DFT results

We ran r2SCAN+rVV10 with HSE06 band edges on Te on Si's site in Cu2SiTe3 [Cc] (remark: further charges may be stable) and found that its unpaired electrons (charge 0) is 0.00 and its unpaired electrons (charge -1) is 1.